Computed values

Calculations on trigonal LiSrAlSb2 [P3m1, #156] with r²SCAN+rVV10 yield a splitting of the top two valence bands of 0.00 eV.